Crystal  Symmetry  Method  Net magnetic moment [μB/atom]
CrMoB₄  #186  r²SCAN  0.00
FeLaSrO₄  #107  r2SCAN+U  0.00
Ta₃K₂I₉  #12  rev-vdW-DF2  0.00
TiRbF₅  #155  r2SCAN+U  0.00